DFT results

## Sc4InN5 [#71], (010) surface plane, 9.0 Å film
DFT (LDA) results
ionization potential (IP): 4.21 eV

## Ga4SbAs3 [#215]
DFT-r2SCAN results
theoretical energy gap between occupied and unoccupied states: 0.153 eV

## V2AlC MAX phase [P63/mmc], Zn substituting for Al, 12.5% Zn
DFT-PBE results
density of states within about 0.4 eV of the Fermi energy: 0.574 states/eV per atom

## Ag3Zn [C2/m]
PET-OMat-S (machine-learned potential) results
Voigt–Reuss–Hill shear modulus: 23.62 GPa
E_VRH: 65.06 GPa
Poisson's ratio (Voigt–Reuss–Hill average): 0.377
longitudinal wave velocity of the polycrystalline aggregate: 3.561 km/s
polycrystalline transverse sound velocity: 1.581 km/s
θ_D from the mean sound velocity: 206.2 K